First-principles data

Task: estimate the SCAN result for V4GeSiN2 (space group No. 187).
Answer: density of states within about 0.2 eV of the Fermi level 0.815 states/eV per atom